With r2SCAN with HSE06 band edges, we obtain for the InAlAs2 (110)/V3Ir interface (remark: this method failed its lab check) an electron barrier of 0.67 eV and a hole barrier of 0.69 eV.